DFT results

## Lu2S2Te (space group Immm, orthorhombic), same cell size and shape as In2S2Te
r²SCAN results
mean distance to the nearest neighbour: 2.700 Å
mean distance from the Lu site to its 6 nearest neighbours: 2.769 Å

## BiCeTe (space group P4/nmm, tetragonal), same cell size and shape as LaBiTe
GGA-PBEsol results
mean distance to the nearest neighbour: 3.217 Å
mean distance from the Ce site to its 9 nearest neighbours: 3.365 Å

## Ca2NdO6Ru (space group Fm-3m, cubic), same cell size and shape as Ba2NdRuO6
GGA-PBEsol results
remark: doubtful
mean distance to the nearest neighbour: 2.184 Å
mean distance from the Ca site to its 12 nearest neighbours: 2.946 Å

## Co2Mo (space group I4_1/amd, tetragonal), same cell size and shape as TaCo2
GGA-PBEsol results
mean distance to the nearest neighbour: 2.544 Å
mean distance from the Mo site to its 12 nearest neighbours: 2.609 Å

## Al6As6BiIn2Sb (space group Cm, monoclinic), applied [100]–[010] shear of +3%
HSE06 results
mean distance to the nearest neighbour: 2.514 Å
shortest distance from As to its first shell of neighbours: 2.452 Å
longest distance from As to its first shell of neighbours: 2.651 Å

## perovskite O3SrV, applied [110]–[001] shear of +6.75%
r²SCAN results
mean distance to the nearest neighbour: 2.067 Å
shortest distance from Sr to its first shell of neighbours: 2.651 Å
longest distance from Sr to its first shell of neighbours: 2.781 Å

## S2Sc2Te (space group Immm, orthorhombic), +3% biaxial (001) strain at constant perpendicular cell length
HSE06 results
mean distance to the nearest neighbour: 2.656 Å
shortest distance from Te to its first shell of neighbours: 2.950 Å
longest distance from Te to its first shell of neighbours: 2.950 Å

## CdMg3O4 (space group R-3m, rhombohedral), same cell size and shape as Mg3ZnO4
r²SCAN results
mean distance to the nearest neighbour: 2.079 Å
mean distance from the Cd site to its 6 nearest neighbours: 2.269 Å